DFT results

Within r2SCAN+U, Cu3AuO2 (I4132, No. 214) is found to have an incompressibility of 118 GPa. Within r2SCAN+rVV10, the (001) ordered MgCuSn0.5Ge0.5 surface (P-4m2, No. 115) is found to have a surface formation energy of 1.25 J/m2. Within HSE06+D3, ordered W0.5Mo0.5S2 (P-6m2, No. 187) is found to have an E_form of -0.94 eV atom⁻¹. Within r2SCAN+rVV10, the (011) surface of (C2H6)(CH4)(HCl)2(PBrF2) (P1) (remark: perhaps lowered by a distortion) is found to have a surface formation energy of 0.08 J/m2.